Computed values

Formula & Symmetry & System & Method & Remark & Result \\
\hline
GaAl₃InCuO₈ & R3m & -1.5% biaxial strain in the (0001) plane, other dimensions held & DFT-PBEsol & - & lowest optical phonon at the zone centre (negative if imaginary) 91.71 cm⁻¹ \\
HgBaF₄ & P4/mmm & - & SevenNet-0 (machine-learned potential) & - & lowest optical phonon at the zone centre (negative if imaginary) -123.4 cm⁻¹ \\
GaInCuNaTe₄ & I4̄ & - & DFT-PBEsol & - & lowest optical phonon at the zone centre (negative if imaginary) 29.70 cm⁻¹ \\
InCu₇ & Fm3̄m & - & PET-MAD-S 1.6 (machine-learned potential) & - & lowest optical phonon at the zone centre (negative if imaginary) 90.58 cm⁻¹ \\
VFeF₆ & Fm3̄m & - & DFT-r2SCAN & not the ground state; doubtful: the cells may be in different spin or electronic states, so their differences needn't come from the stated change & lowest optical phonon at the zone centre (negative if imaginary) -952.8 cm⁻¹ \\
In6AlP7 & I-4m2 & - & DFT-r2SCAN & - & lowest optical phonon at the zone centre (negative if imaginary) 45.30 cm⁻¹; mean lattice thermal conductivity at 300 K 32.75 W/(m K); lattice thermal conductivity across the c axis at 300 K 38.33 W/(m K); mean lattice thermal conductivity at 300 K with a single isotope of each element 32.90 W/(m K) \\
Li2Zn2AsP & Cm & +2.4% uniaxial strain along [100], other dimensions held & DFT-PBEsol & - & lowest optical phonon at the zone centre (negative if imaginary) 83.87 cm⁻¹ \\
SnCdPb₂Se₄ & R3m & -0.8% uniaxial strain along [0001] & MACE-MPA-0 (machine-learned potential) & - & lowest optical phonon at the zone centre (negative if imaginary) 38.24 cm⁻¹ \\
zircon-type scandium orthovanadate & - & at 2 GPa & MACE-MPA-0 (machine-learned potential) & - & lowest optical phonon at the zone centre (negative if imaginary) 117.0 cm⁻¹ \\
LaAs₂O₄I & P4/mmm & - & DFT-PBEsol & - & lowest optical phonon at the zone centre (negative if imaginary) -256.5 cm⁻¹ \\
PdRb₂F₃Cl & Amm2 & +6.75% shear strain between [001] and [010] & DFT-PBEsol & - & lowest optical phonon at the zone centre (negative if imaginary) 63.29 cm⁻¹ \\
monostrontium ruthenate & I4/mcm & +2% uniaxial strain along [001], other dimensions held & DFT-PBEsol & - & lowest optical phonon at the zone centre (negative if imaginary) -72.74 cm⁻¹ \\
AlAsO4 & Cmcm & - & PET-OMAD-S (machine-learned potential) & - & lowest optical phonon at the zone centre (negative if imaginary) 154.1 cm⁻¹; mean lattice thermal conductivity at 300 K 17.60 W/(m K); mean lattice thermal conductivity at 300 K with a single isotope of each element 17.61 W/(m K) \\
AuMgAs & P6₃mc & - & PET-MAD-S 1.6 (machine-learned potential) & - & lowest optical phonon at the zone centre (negative if imaginary) 51.12 cm⁻¹ \\
SnLiBr₃ & P2₁/m & +2.25% shear strain between [100] and [010] & DFT-r2SCAN & - & lowest optical phonon at the zone centre (negative if imaginary) 26.17 cm⁻¹; mean electronic relative permittivity 3.854; long-wavelength refractive index (mean over directions) 1.963 \\
C40 tantalum digermanide & - & +1.5% shear strain between [0001] and [1-100] & DFT-HSE06 & - & lowest optical phonon at the zone centre (negative if imaginary) 68.62 cm⁻¹ \\
Al₃RhIr₂ & Cmmm & - & MACE-MPA-0 (machine-learned potential) & - & lowest optical phonon at the zone centre (negative if imaginary) 101.5 cm⁻¹ \\
GaCu₂AgO₄ & I4̄2m & - & DFT-PBEsol & - & lowest optical phonon at the zone centre (negative if imaginary) 63.45 cm⁻¹ \\
HgPd₃O₆ & Cmmm & - & DFT-PBEsol & - & lowest optical phonon at the zone centre (negative if imaginary) 75.33 cm⁻¹ \\
W3MoN4 & P3m1 & - & DFT-PBEsol & - & lowest optical phonon at the zone centre (negative if imaginary) 47.85 cm⁻¹ \\
CaMgSi₂Al & I4̄m2 & - & DFT-PBEsol & - & lowest optical phonon at the zone centre (negative if imaginary) 149.2 cm⁻¹; resistivity from phonons at 300 K (in the basal plane) 31.70 μΩ cm; resistivity from phonons at 300 K (along c) 12.38 μΩ cm; electron-phonon coupling constant λ 0.481; electrons' mean free path at 300 K 7.208 nm \\
GaLiNiSr & R3m & - & DFT-r2SCAN & - & lowest optical phonon at the zone centre (negative if imaginary) 75.72 cm⁻¹ \\
AlAgSiS₄ & I4̄ & - & DFT (LDA) & - & lowest optical phonon at the zone centre (negative if imaginary) 70.63 cm⁻¹ \\
GaHgAsS & R3m & - & DFT (LDA) & - & lowest optical phonon at the zone centre (negative if imaginary) 35.18 cm⁻¹ \\
BaAu2SiTe3Se & P1 & +1.6% uniaxial strain along [100] & DFT-PBEsol & - & lowest optical phonon at the zone centre (negative if imaginary) 21.39 cm⁻¹ \\
Co2NiAl & P4/mmm & at 6 GPa & DFT-r2SCAN & - & lowest optical phonon at the zone centre (negative if imaginary) 193.0 cm⁻¹ \\
Sn₂Au₂Ca & I4/mmm & - & HISS & - & lowest optical phonon at the zone centre (negative if imaginary) -35.45 cm⁻¹ \\
AgCs₂As & Cmcm & +4.5% biaxial strain in the (001) plane & DFT-PBEsol & - & lowest optical phonon at the zone centre (negative if imaginary) 33.41 cm⁻¹ \\
β-gallium monosulfide & P6₃/mmc & +3.38% shear strain between [1-100] and [11-20] & PBEsol+D3 & - & lowest optical phonon at the zone centre (negative if imaginary) 26.55 cm⁻¹ \\
Ti2N & Pmmn & - & PET-OMat-S (machine-learned potential) & - & lowest optical phonon at the zone centre (negative if imaginary) 181.7 cm⁻¹ \\
MnP-type NiSi & Pnma & - & DFT-HSE06 & - & lowest optical phonon at the zone centre (negative if imaginary) 158.9 cm⁻¹ \\
MnCoZn4 & P4/mmm & -1% uniaxial strain along [100] & DFT-r2SCAN & doubtful & lowest optical phonon at the zone centre (negative if imaginary) -63.74 cm⁻¹ \\